First-principles data

RuCu3Si3 (space group P1) was studied in r2SCAN, where its total magnetic moment per atom equals 0.0 Bohr magnetons per atom.

Cs₄SnGe₈ (space group P1) was studied in r2SCAN, where its total magnetic moment per atom equals 0.0 Bohr magnetons per atom.

Within r2SCAN, BaTi2Bi2 (space group I4/mmm) is found to have a total magnetic moment per atom of 0.0 Bohr magnetons per atom.

La₅V₁₄Al₁₂ (space group P4̄m2) was studied in r2SCAN, where its total magnetic moment per atom equals 0.0 Bohr magnetons per atom.

In2WO5(O2) (space group P21/c) was studied in r²SCAN+rVV10, where its total magnetic moment per atom equals 0.0 Bohr magnetons per atom.

NaBaAlTeO₆ (space group P4/nmm) was studied in r2SCAN, where its total magnetic moment per atom equals 0.0 Bohr magnetons per atom.

Within r2SCAN, Ti₄Fe₃RuRh₃Sn₄ (space group P4̄3m) is found to have a total magnetic moment per atom of 0.1 Bohr magnetons per atom.

Within r2SCAN, Sr(OH)₂ (space group Aea2) is found to have a total magnetic moment per atom of 0.0 Bohr magnetons per atom.

Within r²SCAN+rVV10, MnNi₂Bi (space group Pmna) is found to have a total magnetic moment per atom of 0.6 Bohr magnetons per atom.

Th₂N₂Se (space group P3̄m1) was studied in r2SCAN, where its total magnetic moment per atom equals 0.0 Bohr magnetons per atom.

Within r²SCAN+rVV10, Ir3O7 (space group C2/c) is found to have a total magnetic moment per atom of 0.0 Bohr magnetons per atom.

Within r²SCAN+rVV10, TiSn₃Sb₅ (space group Cmmm) is found to have a total magnetic moment per atom of 0.0 Bohr magnetons per atom.

Within r²SCAN+rVV10, Cu3Zn2O5 (space group C2/m) is found to have a total magnetic moment per atom of 0.0 Bohr magnetons per atom.

TaFeAl₂ (space group Cm) was studied in r2SCAN, where its total magnetic moment per atom equals 0.0 Bohr magnetons per atom.

Within r2SCAN, NiCuSi2 (space group P-4m2) is found to have a total magnetic moment per atom of 0.0 Bohr magnetons per atom.

Within HSE06, VO (space group P6₃/mmc) is found to have a total magnetic moment per atom of 1.0 Bohr magnetons per atom.

Within r2SCAN, CuAuCdO (space group Pbcm) is found to have a total magnetic moment per atom of 0.0 Bohr magnetons per atom.

Within r2SCAN, YNi₂Au₃ (space group F4̄3m) is found to have a total magnetic moment per atom of 0.0 Bohr magnetons per atom.

Within r2SCAN, VFeSi (space group Pnma) is found to have a total magnetic moment per atom of 0.0 Bohr magnetons per atom.

MgIrAs₂Se₆ (space group Pbca) was studied in r²SCAN+rVV10, where its total magnetic moment per atom equals 0.0 Bohr magnetons per atom.

Fe4VSe5 (space group P21/c) was studied in r²SCAN+rVV10 (remark: the magnetic order is undecided), where its total magnetic moment per atom equals 0.0 Bohr magnetons per atom.

Within r2SCAN, SrYGaTe₄ (space group I4/mcm) is found to have a total magnetic moment per atom of 0.0 Bohr magnetons per atom.

Within r2SCAN, Fe4Al5 (space group P4/m) is found to have a total magnetic moment per atom of 0.0 Bohr magnetons per atom.

MnZrO3 (space group R3c) was studied in r2SCAN, where its total magnetic moment per atom equals 0.0 Bohr magnetons per atom.

CoGeMoSe₆ (space group P6₃mc) was studied in r²SCAN+rVV10, where its total magnetic moment per atom equals 0.0 Bohr magnetons per atom.

TiTa₂V₂C₄As (space group P6₃/mmc) was studied in r2SCAN (remark: the magnetic order is undecided), where its total magnetic moment per atom equals 0.0 Bohr magnetons per atom.

Within r2SCAN, AlGe₅ (space group Imm2) is found to have a total magnetic moment per atom of 0.0 Bohr magnetons per atom.

Within HSEsol, Fr₂AgInCl₆ (space group Fm3̄m) is found to have a total magnetic moment per atom of 0.0 Bohr magnetons per atom.

Within r2SCAN, Ti₂GeWN₆ (space group Ibca) is found to have a total magnetic moment per atom of 0.0 Bohr magnetons per atom.

Within r²SCAN+rVV10, RuP3 (space group C2/c) is found to have a total magnetic moment per atom of 0.0 Bohr magnetons per atom.

Within r2SCAN, Cu₁₂VAs₃S₁₆ (space group R3c) is found to have a total magnetic moment per atom of 0.0 Bohr magnetons per atom.

Mo₅NiP₂ (space group C2) was studied in r²SCAN+rVV10, where its total magnetic moment per atom equals 0.0 Bohr magnetons per atom.